Simulation summary

crystal, symmetry, case, functional, remark, result
Zn5MgSeTe5, No. 156, "gold on the magnesium site (Au_Mg), 1 out of 4", HSE06, doubtful, net spin moment of the cell 0.500 μB; largest spin moment on one atom 0.046 μB
CaSr4Ba7(10-10) surface, No. 164, 11.7 Å thick layer, r2SCAN, -, mean distance to the nearest neighbour 4.140 Å; distance between the film's outermost nuclei 9.915 Å; shortest distance between two atoms 4.069 Å
Ta4MoC4, I4/m, "(100) surface, 13.8 Å film", r2SCAN, -, surface energy 2.7 J/m2
CsFeI3, C2/m, -, SevenNet-l3i5 (machine-learned potential), -, elastic Debye temperature 79.17 K
CdMgSSe(110) surface, No. 123, 16.3 Å thick layer, PBEsol+D3(BJ), doubtful: it includes the strain energy of another functional's geometry, surface energy 0.7 J/m2
CdZn4Se4Te, R3m, "(11-20) surface, 4.1 Å film", PBEsol, -, calculated smallest direct gap 2.318 eV
BiSc3C, No. 166, -, r2SCAN+SOC, -, density of states within about 0.4 eV of the Fermi level 0.650 states/eV per atom
Au2Ag3, C2/m, "(001) surface, 4.5 Å film", PBEsol, -, work function 4.5 eV
Cd2AgBSe4, No. 82, -, HSE06, -, calculated band gap 1.2 eV
PtHfGe, No. 62, "neutral platinum interstitial (Pt_i), 24 atoms per supercell", HSE06, -, calculated gap between filled and empty levels 0.000 eV
Al2SrSe4, No. 66, "tin on the aluminum site (Sn_Al), 1 out of 16", r2SCAN+rVV10, -, net spin moment of the cell 1 μB; largest spin moment on one atom 0.182 μB
Zn4Sc3Si2, No. 157, -, optB88-vdW, -, density of states within about 0.4 eV of the Fermi level 0.388 states/eV per atom